| Crystal | Space group | Case | Functional | WF [eV] |
|---|---|---|---|---|
| Sb3Se2 | R-3m | (01-12) surface | r2SCAN+rVV10 | 4.6 |